{"compound": "NiAl", "space_group": "Pm-3m", "system": "Nb migration by the vacancy mechanism, on Al's site, paired with a vacancy of Al", "method": "RPBE on r²SCAN geometries", "remark": "the same calculation in r2SCAN missed its lab check; an upper bound", "activation energy of diffusion at a fixed vacancy concentration [eV]": 1.49}
{"compound": "polar orthorhombic (Pca21) Hf0.5Zr0.5O2 with Zn on 6.25% of the cation sites and W on 6.25% of the cation sites", "system": "stress-free, one quasi-random Hf14Zr14Zn2W2O64 cell, uniform polarization reversal through the tetragonal structure", "method": "HSE06 on r²SCAN+rVV10 geometries", "remark": "not checked against measurements", "switching barrier [meV per formula unit]": 31.6}
{"compound": "P substituting for Co at the coincidence interface of B20 CoSi(001) with Ta-terminated WC-type TaN(0001)", "system": "preferred site, area per solute 1.54 nm², surface cell ratio 8:21, relative rotation 0°, residual TaN strain -0.5% / -1.5%", "method": "DFT (r2SCAN)", "remark": "an idealized interface, with no sites tried inside the TaN; r2SCAN probably overstates its magnetism; a lower, rearranged form isn't counted; the host has moments that may be an artifact; the interface was relaxed in a higher electronic state", "shortest P-Co distance from the solute [Å]": 2.21, "shortest P-Ta distance from the solute [Å]": 2.41, "shortest P-Si distance from the solute [Å]": 2.46, "Bader charge of the P solute [e]": -0.96, "Voronoi volume of the P solute [Å³]": 12.9}
{"compound": "OsAl", "space_group": "Pm-3m", "system": "Y migration by the vacancy mechanism, on Al's site, paired with a vacancy of Al, rich limits set by the pure elements or spontaneous vacancies, ignoring other compounds", "method": "optB86b-vdW on r²SCAN geometries", "remark": "the same calculation in r2SCAN missed its lab check; an upper bound; diffusion in real samples may be far faster", "activation energy of diffusion with equilibrium vacancies (Os-rich) [eV]": 5.62, "activation energy of diffusion with equilibrium vacancies (Al-rich) [eV]": 6.36}